Calculated properties

compound; space group; system; theory; minimum Ar-N distance [angstrom]; minimum Ar-Ta distance [angstrom]; distance from Ar to the nearest ideal N lattice site [angstrom]; site-to-site distance d for the Ar jump [angstrom]
TaN; P-6m2; migration of the Ar interstitial, Ar substitutional on a N site by kick-out in the ground state, highest saddle of [001] migration, Ar coordinated by 3 N + 6 Ta; r2SCAN; 2.08; 2.34; 1.70; 2.18